Computed values

Formula, Space group, Functional, Result
rubidium thallium lutetium bromide Rb2TlLuBr6, Fm-3m, r2SCAN+rVV10, total magnetic moment per atom 0.00 Bohr magnetons per atom
Na2ZrS3, C2/m, r2SCAN+D3, theoretical density 3.15 g cm⁻³
rubidium nickel bromide RbNiBr3, P6_3/mmc, r2SCAN+rVV10, frozen-geometry energy gain of ferromagnetic over antiparallel order -14.4 meV per magnetic atom; change in ferromagnetic stabilization energy per 1% increase in volume 1.22 meV per magnetic atom; relative volume excess of the ferromagnetic state over the antiparallel spin state 0.64 %; ratio of local moment magnitudes in the ferromagnetic state to those in the antiferromagnetic state 1.01; −Δ(E_FM − E_AFM)/(E_FM − E_AFM) for a 1% volume increase 8.5 %; energy difference E_FM − E_AFM at the same geometry 14 meV per magnetic atom
thallium magnesium oxide Tl2MgO4, Fd-3m, HSE06, average volume per atom 13.9 Å^3/atom
NaIrGe3, I4mm, r2SCAN, total magnetic moment per atom 0.00 Bohr magnetons per atom
intermetallic NiCuAl, P-3m1, r2SCAN, average volume per atom 11.7 Å^3/atom
cesium ruthenium oxide CsRuO4, Pnma, r2SCAN, formation energy per atom -1.24 eV per atom
LuBe2C2, P-3m1, r2SCAN, average volume per atom 9.9 Å^3/atom
sodium zinc cobalt oxide Na2ZnCo2O5, C2/m, r2SCAN, bulk modulus 162 GPa; G-modulus 97 GPa; elastic modulus (E) 243 GPa
tungsten beryllium boride WBeB4, P-6m2, r2SCAN, theoretical density 8.15 g cm⁻³; formation energy ΔE_cp relative to the most competing phases 170 meV atom⁻¹; cohesion energy 6.16 eV per atom; DOS at E_F 0.06 per eV per atom
manganese gallium selenide MnGa2Se4, I-42m, r2SCAN, theoretical density 4.85 g cm⁻³; formation energy ΔE_cp relative to the most competing phases 12 meV atom⁻¹; cohesion energy 3.49 eV per atom
barium magnesium selenide BaMgSe2, R-3m, r2SCAN with spin-orbit coupling, "VBM spin splitting (r2SCAN) 0.000 meV; valence-band-edge Rashba constant calculated with r²SCAN 0.00 eV Å; CB-edge spin splitting Δ_c from r2SCAN 0.000 meV; α_R (CBM, r2SCAN) 0.00 eV Å; valence-band-edge valley splitting calculated with r²SCAN 0.000 meV"